Simulation summary

Task: estimate the HSE06 result for Cd4BeTe5 (space group Imm2).
Answer: calculated band gap 1.83 eV

Task: estimate the r2SCANh result for Hg3ZnTe4 (space group I-42m).
Answer: calculated Eg^dir 0.46 eV, theoretical density 7.34 g/cm^3 and energy relative to the most stable decomposition products 5 meV atom⁻¹